We ran Boltzmann equation in r2SCAN on CsTlO2 in P63/mmc and found that its Wigner coherence term as a fraction of the total lattice thermal conductivity at room temperature (r2SCAN, Boltzmann transport) is 8.77 %, its lattice thermal conductivity anisotropy ratio κ_max/κ_min at room temperature (BTE, r2SCAN) is 1.59, its minimum principal component of κph(300 K) from the BTE at the r²SCAN level is 2.20 W/m·K, its average phonon linewidth-to-frequency ratio at room temperature from the Boltzmann transport equation with r2SCAN is 5.61 % and its mean phonon thermal conductivity at room temperature calculated with the r2SCAN functional is 3.06 W/m·K. We ran r2SCAN+rVV10 on Bi2AlSe2BrCl4 in P-1, no. 2 and found that its net magnetization is 0.00 μB per atom. We ran strained cells' stresses (r2SCAN+rVV10) on Ge3TeSe2 in P3m1, no. 156 and found that its longitudinal modulus CL as entered in AMSET is 76 GPa. When RaY2NiO5 in Immm is calculated with HSE06, the Λ at κ_cum/κL = 0.5 (HSE06 phonon BTE, 300 K) is 8.9 nm and the fraction of the scattering of heat-carrying phonons arising from four-phonon (4ph) processes in an HSE06 Boltzmann transport calculation at room temperature is 9.0 %. We ran BSE on r2SCAN on delafossite LuAgO2 in R-3m, no. 166 and found that its oxygen K-edge XANES linear dichroic signal is 3.098 Mb and its energy of the first O K-edge peak below the conduction band minimum (BSE) is 0.8 eV. When Ba3P2S8 in P-3m1 is calculated with HSE06, the net magnetization is 0.00 μB per atom. We ran HSE06 on K2Zn2O3 in P21/c, no. 14 and found that its calculated Eg is 3.15 eV. We ran HSEsol, of the electrons alone, at long wavelengths on ordered Mg0.8Cd0.2Te in P3m1, no. 156 and found that its Δn is 0.023 and its real part of the refractive index is 2.315. When the (116) facet of Ca2PrZn in I4/mmm, no. 139 is calculated with r2SCAN+rVV10, the specific surface energy is 0.87 J m⁻². When Zr3BiN in Cmcm, no. 63 is calculated with r2SCAN, the V/N is 19.0 Å3/atom. We ran HSE06 on ZnSO3 in Pnma, no. 62 and found that its calculated Eg is 5.42 eV. We ran the bands' velocities (r2SCAN, with PBEsol's spin-orbit correction) on In3Te2 in R-3m, no. 166 and found that its unscreened free-carrier plasma energy (r2SCAN meta-GGA, any SOC correction included) is 4.29 eV. We ran r2SCAN on Sc5N4 in R-3m, no. 166 and found that its density is 4.01 g/cc, its E_hull (compound itself excluded from the hull) is 16 meV per atom, its energy of cohesion is 6.30 eV per atom and its N(EF) is 0.28 per eV per atom. We ran HSE06 on AlSiTe in R-3m, no. 166 and found that its heat of formation is -0.33 eV per atom. We ran linear response in r2SCAN on Hf4N3 in R-3m, no. 166 and found that its electron-phonon coupling strength is 0.55. When the (111) facet of TiFePd6 in P4/mmm, no. 123 is calculated with r2SCAN+rVV10, the vacuum work function is 4.66 eV. We ran r2SCAN on antifluorite Mg2Ge and found that its heat of formation is -0.36 eV per atom. In experiments on Mg2Ge (Fm-3m), the formation enthalpy is -115.2 kJ/mol (cubic, 298 K). When Nd3AuO in Cmcm is calculated with r2SCAN, the mean free path above which phonons carry half of the heat at room temperature (Boltzmann transport, r²SCAN) is 10.2 nm, the 4ph scattering rate Γ_4ph normalised by the total rate for heat-carrying modes at room temperature (BTE with r2SCAN force constants) is 10.6 % and the increase in κL from natural abundance to isotopically pure at room temperature in r2SCAN is 0.76 %. When β-ZnB4O7 is calculated with r2SCAN, the compression modulus is 237 GPa. We ran r2SCAN on Ag4HgI6 in Cc and found that its modulus of rigidity is 5 GPa and its modulus of elasticity in tension is 14 GPa. We ran r2SCAN on Sc2BiTe in R-3m, no. 166 and found that its plasma frequency anisotropy ωp,mid/ωp,max along the principal axes is 0.98, its solar absorptance of a flat surface is 59 %, its light transmittance τv of a layer of thickness 10 nm under daylight illumination is 39 %, its plasmonic FOM (−Re ε/Im ε) at 800 nm is 0.00, its optical reflectance for 800 nm light is 34 % and its polarised reflectance contrast ΔR at 800 nm is 0 points. When BaSbO2Br in Cmcm is calculated with G0W0 from r2SCAN, the hole Fermi-surface complexity factor from one-shot GW is 2.8, the G₀W₀ quasiparticle hole mass in the direction of smallest mass is 1.49 m0, the maximum directional hole effective mass (G₀W₀) is 49.04 m0, the assured G₀W₀ valence-band complexity factor is 2.8 and the assured DOS mass md* for holes from G₀W₀ is 5.58 m0. When Li2SrCu2P2 in R-3m, no. 166 is calculated with r2SCAN, the heat of formation is -0.79 eV per atom. We ran r2SCAN+rVV10 on GaTa4Te4Se4 in F-43m, no. 216 and found that its density is 8.31 g/cc, its E_hull (compound itself excluded from the hull) is -5 meV per atom, its energy of cohesion is 5.09 eV per atom and its N(EF) is 0.69 per eV per atom. We ran Meep, on r2SCAN with the gap of HSE06 on Tl2TiO3 in Pnma, no. 62 and found that its metalens zone efficiency at 365 nm is 76 %. We ran DD-r2SCANH with spin-orbit coupling on BaSrLuBiO6 in Pc, no. 7 and found that its calculated Eg is 4.23 eV. We ran strained cells' stresses (r2SCAN) on wurtzite-derived Mg2SbN3 in Cmc21, no. 36 and found that its longitudinal modulus CL as entered in AMSET is 211 GPa. We ran G0W0 from r2SCAN on Ti3WC4 in R-3m, no. 166 and found that its inelastic lifetime τ of 2 eV electrons in the G0W0 approximation is 9.7 fs, its λ_IMFP of electrons at an energy of 2 eV (G0W0) is 2.9 nm, its λ_IMFP of electrons at an energy of 5 eV (G0W0) is 1.2 nm, its quasihole lifetime at 2 eV from one-shot GW is 16.3 fs and its hole IMFP at 2 eV (G0W0) is 8.6 nm. We ran G0W0 from r2SCAN on CaAuP in P63/mmc, no. 194 and found that its inelastic lifetime τ of 2 eV electrons in the G0W0 approximation is 18.3 fs, its λ_IMFP of electrons at an energy of 2 eV (G0W0) is 7.5 nm, its λ_IMFP of electrons at an energy of 5 eV (G0W0) is 1.2 nm, its quasihole lifetime at 2 eV from one-shot GW is 20.8 fs and its hole IMFP at 2 eV (G0W0) is 10.5 nm. We ran PBE0 on Rb2BaO2 in Pbcn (remark: without LO-TO splitting) and found that its highest-frequency Γ mode without LO–TO splitting is 383 cm⁻¹. We ran HSE06 on Ca2La2In2N in I4/mmm and found that its V/N is 30.1 Å3/atom. When Rb3Au3P2 in R-3m, no. 166 is calculated with PBEsol, with HSE06's band energies, the ρ_acoustic/ρ_total for holes, to the nearest 5% is 5 %, the momentum relaxation time τm for holes is 5 fs, the μh along c (tetragonal, trigonal or hexagonal) is 12 cm²/Vs, the μp along the axis of maximum hole mobility, from full matrix elements is 12 cm²/Vs, the p-type Seebeck coefficient magnitude predicted by that model for 10¹⁸ carriers/cm³ is 560 μV/K and the valence-band DOS mass m*_DOS based on HSE06 band energies is 2.22 m0.